Ca2Rh3Ga [R-3m] by r2SCAN -> Ca-site Vzz -0.01 ×10²¹ V/m², Rh-site Vzz -8.23 ×10²¹ V/m², Rh-site field-gradient asymmetry parameter 0.31, Ga-site Vzz -8.11 ×10²¹ V/m², Ga-site field-gradient asymmetry parameter 0.00, magnitude of CQ(Ga) 33.5 MHz